Calculated properties

Calculations on IrGaAl$_{4}$(010) surface [#141] (10.5 Å film) with vdW-DF-cx yield a mean density of states in a window of roughly ±0.2 eV centred on E$_{F}$ of 0.383 states/eV per atom.
Calculations on YAgSn(10-10) surface [#186] (4.0 Å film) with r2SCAN yield a mean density of states in a window of roughly ±0.2 eV centred on E$_{F}$ of 0.785 states/eV per atom.
With HSE06, we obtain for a (100)-oriented film of Ba$_{3}$Pd$_{7}$In$_{2}$ (about 14 Å thick (on the ordered crystal's own axes), with Mg for the outermost In) (remark: doubtful: a label or description may not fit the structure that was computed) a mean density of states in a window of roughly ±0.2 eV centred on E$_{F}$ of 0.317 states/eV per atom.
With PBEsol, we obtain for Sb$_{4}$Se$_{3}$Te$_{3}$(010) surface [#71] (12.1 Å film) a mean density of states in a window of roughly ±0.2 eV centred on E$_{F}$ of 0.556 states/eV per atom.
With HSE12, we obtain for Nb$_{2}$RhAl$_{3}$(10-10) surface [#194] (4.5 Å film) a mean density of states in a window of roughly ±0.2 eV centred on E$_{F}$ of 0.632 states/eV per atom.
With HSE06, we obtain for CaPtCuGa$_{2}$(100) surface [#119] (6.2 Å film) a mean density of states in a window of roughly ±0.2 eV centred on E$_{F}$ of 0.393 states/eV per atom.
Calculations on MgScS$_{2}$(11-20) surface [#166] (9.0 Å film) with HSE06 yield a mean density of states in a window of roughly ±0.2 eV centred on E$_{F}$ of 0.415 states/eV per atom.
With LDA, we obtain for TaCoNi(100) surface [#107] (7.8 Å film) a mean density of states in a window of roughly ±0.2 eV centred on E$_{F}$ of 0.824 states/eV per atom, a spin polarization ratio near the Fermi energy of -22.52 % and a maximum spin magnetic moment on a single atom of 0.694 μ_B.